Simulation summary

We ran ωB97M-V without VV10//ωB97X-D3(BJ) on gaseous SeCl(SMe) (name: chloro(methanethiolato)selenium) (remark: not checked against measurements) and found that its electronic contribution to the mean static polarizability is 11.8 Å3.

We ran harmonic transition-state theory on r2SCAN+rVV10//rev-vdW-DF2 on the reaction CH3CHNCH3* → CH3CNCH3* + H* on Ru/Si-terminated CsCl-type RuSi(110) (remark: the same calculation in rev-vdW-DF2 missed its lab check on barriers) and found that its base-10 logarithm of the forward reaction rate constant in s⁻¹ at 200 °C is 8.4, its base-10 logarithm of the forward reaction rate constant in s⁻¹ at 300 °C is 9.1, its base-10 logarithm of the forward reaction rate constant in s⁻¹ at 400 °C is 9.6, its log10 of the reverse rate constant in s⁻¹ at 300 °C, per site at unit coverages is 7.8 and its base-10 logarithm of the reactive sticking coefficient at 300 °C is 0.0.

When Al in place of one Ni atom 2.1 Å below the Al/Ni-terminated NiAl(110) surface is calculated with rev-vdW-DF2, the Δz of Al from the topmost clean-surface atoms (positive outward) is -1.91 Å, the Al displacement from the ideal lattice site is 0.23 Å, the shortest Al–Ni distance is 2.58 Å, the r(Al–Al) to the nearest neighbouring Al atom is 2.60 Å, the Bader charge on Al is 0.49 e and the largest shift in a host atom's position is 0.30 Å.

When the intrinsic stacking fault on (111) in cubic CdTe (cadmium(II) telluride) (F-43m, cubic) (εzz = −3% (z ∥ plane normal), enthalpy at the corresponding fixed σzz, repeat distance 51 Å) is calculated with HSE06 on r2SCAN geometries (remark: not checked against measurements; a shift away from the gap comes only from the repetition), the computed narrowing of the energy gap Eg is -0.016 eV, the valence band maximum relative to that of the perfect crystal is -0.008 eV and the conduction band offset relative to the perfect crystal (positive upward) is 0.009 eV.

We ran ωB97X-D3(BJ) on gaseous GeH3I (name: iodogermane) and found that its Hirshfeld partial charge on germanium is 0.26 e, its Hirshfeld charge per H atom is -0.05 e and its Hirshfeld partial charge on iodine is -0.12 e.

When the gas-phase reaction Hf(SH)4 → Hf(SH)3 + SH is calculated with PBE0-D3(BJ), the initial-state Hf-S bond length for the ligand that is lost is 2.408 Å, the total WMBO to the leaving ligand is 1.11, the relaxed force constant of the bond that breaks is 203 N/m, the atoms-in-molecules (AIM) charge on the leaving ligand in the reactant is -0.55 e and the ΔE_elec for dissociation into unrelaxed fragments is 427 kJ/mol.

We ran ωB97M-V//ωB97X-D3(BJ) on gaseous Ir(CO)(PF3)⁺ (cation of: carbonyl(trifluorophosphine)iridium) and found that its ground-state spin multiplicity (2S + 1) is 1.

We ran r2SCAN on an O atom (bonded to 2 In, 1 Ga and 1 Zn; 2.98 Å from the defect) at an O vacancy holding two H (charge 0; as two H on metals; the missing O was bonded to 1 In and 2 Ga; nearest metals Ga at 1.6 Å, In at 2.2 Å, Ga at 2.5 Å, Zn at 2.9 Å and Ga at 3.6 Å) in underdense amorphous InGaZnO4 of density 5.53 g/cm³ (remark: such values missed their lab check; a learned potential made the glass) and found that its NQCC C_Q for ¹⁷O is 3.13 MHz and its quadrupole asymmetry parameter η is 0.68.

When the hydrolytic cleavage of the Si-Si bond of Si(OH)3-SiH3 in liquid water (cluster model for Si) (in neat water with 2 additional explicit waters, associative route) is calculated with DLPNO-CCSD(T)/CBS//B3LYP-D4 plus ωB97M-V/SMD solvation (remark: this method missed its lab check; in ωB97M-V/SMD it lies below a neighboring minimum, so is no barrier from that side), the ΔG‡(TS1) relative to separated reactants (Si–O formation + 2 H transfers, 25 °C) is 107.9 kJ/mol, the ΔG of TS2 vs. separated reactants (H transfer, 25 °C) is 102.9 kJ/mol and the ΔG‡ of TS4 (H transfer) measured from the separated reactants at 25 °C is 100.7 kJ/mol.

When gaseous c-C4F6 (name: hexafluorocyclobutene) is calculated with ωB97M-V//ωB97X-D3(BJ), the vertical ionization energy is 11.49 eV, the IP_ad is 10.94 eV and the adiabatic electron affinity (AEA) is 0.61 eV.

We ran r2SCAN with semicore states on an O atom (bonded to 3 In and 1 Zn at 2.13 to 2.22 Å) in amorphous In-Ga-Zn oxide (In:Ga:Zn = 3:1:2) (defect-free, quenched sample 7) (remark: such values missed their lab check; a learned potential made the glass) and found that its NQCC C_Q for ¹⁷O is 4.17 MHz.

When an N atom (in C6H20AlN3; bonded to 2 C and Al) of reacted Al(NMe2)3 (turned into C6H20AlN3 (with H2 from the slab, on O)) on SiO2 (amorphous, 4.1 surface OH per nm²) (areal coverage of 0.69 per square nanometer) is calculated with r2SCAN+rVV10 (remark: one small patch, and a learned potential made the glass; the surface is metastable, as it has a lower form; other products may be lower), the shortest N–C bond length is 1.44 Å, the longest N–C bond length is 1.45 Å, the d(N–Al) is 1.78 Å and the vertical position with respect to the top non-H surface atom prior to adsorption is 1.8 Å.

When Ir(C2H4)(acac) adsorbed on Ir(111) (acac: acetylacetonate) is calculated with r2SCAN+rVV10//rev-vdW-DF2 (remark: the same calculation in rev-vdW-DF2 missed its lab check), the E_form using solid Ir and CH4, H2O and H2 gases as references is 6.72 eV.

When Cu interstitial in a-W64B20N16 (inserted into the largest voids, then relaxed, average over sites) is calculated with r2SCAN (remark: a learned potential made the glass), the Bader partial charge of copper at the transition state of the lowest-activation-energy hop is 0.06 e, the V_Bader(Cu) at the lowest-barrier saddle point is 11.1 Å3, the magnetic moment of Cu at the saddle point of the lowest-barrier hop is 0.0 μ_B and the nearest-neighbor distance of Cu at the saddle point of the lowest-barrier hop is 1.90 Å.

We ran rev-vdW-DF2//r2SCAN+rVV10 on the etch step (*Si)SiCl3 → *SiCl + SiCl2(g) (SiCl2 leaving; once the site has reacted with 2 HCl) on Si(111), with one Cl on each top Si atom (1.15 nm² cell) (remark: r2SCAN+rVV10 missed its lab check on desorption; includes the strain of a crowded layer) and found that its ΔEr for forming the separated products is 0.15 eV and its energy to desorb the gaseous product is 0.31 eV.

We ran LDA on tetragonal P42/nmc Hf0.5Zr0.5O2 with Mg substituting 3.12% of the cation sites and charge-compensating vacancies on 1.56% of the O sites (unstressed, disorder represented by a single Zr16Hf15MgO63 quasirandom cell) (remark: the same calculation in r2SCAN+rVV10 missed its lab check) and found that its total energy relative to the ferroelectric orthorhombic phase (Pca21) is 22.6 meV per formula unit.

When D019 Al3Y (cell and coordinates from the r²SCAN meta-GGA) is calculated with PBEsol, the ballistic conductance per unit area across the (0001) plane is 0.566 ×10¹⁵ S/m², the ballistic conductance per unit area across the (10-10) plane is 0.308 ×10¹⁵ S/m², the ballistic conductance per unit area across the (11-20) plane is 0.316 ×10¹⁵ S/m² and the ballistic conductance per unit area across the (10-11) plane is 0.485 ×10¹⁵ S/m².

We ran LC-ωPBE-D3(BJ)/SMD//B3LYP-D4 on Zr–N bond cleavage in Zr(OH)3-NH2 (a cluster model of an oxidized zirconium nitride surface) by H3PO4 in aqueous solution (3 additional explicit water molecules, 1 M etchant, pathway in which the metal first binds the incoming group) (remark: this method missed its lab check; the metal has fewer neighbors than in many solids, so may react far more easily than its film; the metal may hold too few waters; ωB97M-V's barriers on metals are below measured ones) and found that its Δ‡G at 25 °C (greatest increase from the reactants or any preceding local minimum) is 47.9 kJ/mol and its log10(k_Eyring/s⁻¹) per bond at 25 °C with 1 mol/L etchant is 4.4.

We ran r2SCAN with spin–orbit coupling on cubic ScIr3B (Pm-3m, cubic) (cell and coordinates from the r²SCAN meta-GGA) and found that its ballistic conductance per unit area across the (001) plane is 0.553 ×10¹⁵ S/m², its ballistic conductance per unit area across the (110) plane is 0.520 ×10¹⁵ S/m² and its ballistic conductance per unit area across the (111) plane is 0.535 ×10¹⁵ S/m².

When the Y–W pair (neutral atoms, isolated) (lowest-energy state found, μ > 0 for W(δ+) polarity) is calculated with scalar-relativistic r2SCAN, the μ(R = 0.8 Å) is -0.08 D, the μ(R = 0.9 Å) is -0.50 D, the μ(R = 1 Å) is -0.31 D, the μ(R = 1.1 Å) is -0.25 D, the μ(R = 1.2 Å) is -0.27 D and the μ(R = 1.3 Å) is -0.31 D.

We ran PBEsol on Au on In's site in zinc-blende InP (F-43m) (neutral, 2 unpaired electrons) (remark: from a small supercell, whose images affect the defect strongly; sensitive to a small gap between the defect's levels) and found that its Au self-force constant along the softest principal axis is 5.4 eV/Å², its intermediate principal value of the onsite force-constant tensor Φii of the gold atom is 5.4 eV/Å² and its largest eigenvalue of the on-site force-constant matrix of Au is 6.8 eV/Å².

We ran r2SCAN with HSE06 band edges on interstitial Ti in tetragonal hafnium dioxide (remark: a lower state may be missing; less sure for a partly filled d or f shell; the host's gap may be too narrow) and found that its (1+/2+) defect level above the top of the valence band is 4.33 eV, its (1+/2+) defect level below the bottom of the conduction band is 2.04 eV, its (0/1+) defect level above the top of the valence band is 4.57 eV and its (0/1+) defect level below the bottom of the conduction band is 1.79 eV.

When the reaction MoCl5(gas) + 5/2 HCOOH(gas) ⟶ Mo(solid) + 5/2 CO2(gas) + 5 HCl(gas) is calculated with optB88-vdW//rev-vdW-DF2 (remark: this method missed its lab check, putting depositions too far uphill), the ΔE_elec of reaction is 0.94 eV, the reaction Gibbs energy at 200 °C with all gaseous species at partial pressures of 1 bar is -1.85 eV, the reaction Gibbs energy at 300 °C with all gaseous species at partial pressures of 1 bar is -2.33 eV and the reaction Gibbs energy at 400 °C with all gaseous species at partial pressures of 1 bar is -2.82 eV.

When a near-interface C dangling bond with three Si neighbours in SiO2 on the polar 4H-SiC surfaces (0.8 Å into the 4H-SiC from interface 2, the C face, (000-1), of 4H-SiC against SiO2, total charge 0, reaction: C-H + H2O → C-OH + H2) is calculated with r2SCAN+rVV10 + transition-state theory with a kT/h prefactor (remark: one path at one site in one model; the reactants have a lower arrangement; not checked against measurements), the log10 of the zero-point-energy-corrected forward reaction frequency in Hz (s⁻¹) at 125 °C is -60.5 and the log10 of the zero-point-energy-corrected forward reaction frequency in Hz (s⁻¹) at 400 °C is -30.3.